First-principles data

When orthorhombic Cs$_2$AgTaTe$_4$ (Fddd) is calculated with r²SCAN, the shear modulus of elasticity is 6 GPa and the Young's modulus is 15 GPa.

When hexagonal Ti$_2$WC$_3$ (P6$_3$/mmc) is calculated with r²SCAN, the shear modulus of elasticity is 224 GPa and the Young's modulus is 542 GPa.

We ran r²SCAN on monoclinic Y$_{23}$CuAl$_8$O$_{48}$ (Pm) and found that its shear modulus of elasticity is 66 GPa and its Young's modulus is 173 GPa.

We ran r2SCAN+rVV10 on tetragonal BeSiSb$_2$ (I-42d) and found that its shear modulus of elasticity is 45 GPa and its Young's modulus is 109 GPa.

When cubic Si$_3$(BO$_3$)$_4$ (I-43d) is calculated with r²SCAN, the shear modulus of elasticity is 13 GPa and the Young's modulus is 33 GPa.

We ran r²SCAN on tetragonal beryllium silicon nitride (BeSiN$_2$) (P4$_1$2$_1$2) and found that its shear modulus of elasticity is 158 GPa and its Young's modulus is 385 GPa.

When orthorhombic Sn$_2$IrO$_6$ (Pmma) is calculated with r²SCAN, the shear modulus of elasticity is 99 GPa and the Young's modulus is 261 GPa.

When Ni4In2RhSbO12 (R3) is calculated with r²SCAN, the shear modulus of elasticity is 72 GPa and the Young's modulus is 191 GPa.

When orthorhombic MoAlSi (Fdd2) is calculated with r²SCAN, the shear modulus of elasticity is 116 GPa and the Young's modulus is 288 GPa.

When anti-CdCl2-type diyttrium carbide is calculated with r2SCAN+rVV10, the shear modulus of elasticity is 31 GPa and the Young's modulus is 80 GPa.

When rhombohedral dysprosium oxychloride (DyOCl) (R-3m) is calculated with r²SCAN, the shear modulus of elasticity is 17 GPa and the Young's modulus is 42 GPa.

We ran r²SCAN on RbHf7Nb2N10 (R-3m) and found that its shear modulus of elasticity is 125 GPa and its Young's modulus is 316 GPa.